Calculations on the reaction O-H* + HfCp(NMe2)3 → O-Hf(C5H5)(NMe2)2* + HNMe2 (HfCp(NMe2)3 = (cyclopentadienyl)tris(dimethylamido)hafnium) at a full inhibitor layer of pivalic acid (bound by tBuCOOH + OH* → C5H9O2* + H2O; 2.8 per nm²) on amorphous SiO2 surface with an OH density of 4.1 nm⁻² (1.45 nm² supercell) with r2SCAN+rVV10 (remark: not checked against measurements; a spectator ligand has slipped on or left its metal; one patch of a glass that a learned potential made; the slab has a lower form) yield a saddle-point energy relative to the isolated reactants of 0.45 eV, a barrier height measured from the adsorbed state of 1.34 eV, a shift of the transition-state energy by the inhibitor, inhibited less uninhibited surface, each at its best site of 2.04 eV, a reaction energy from the separated reactants to the adsorbed products of 0.16 eV and a ΔE, separated reactants → separated products of -0.05 eV.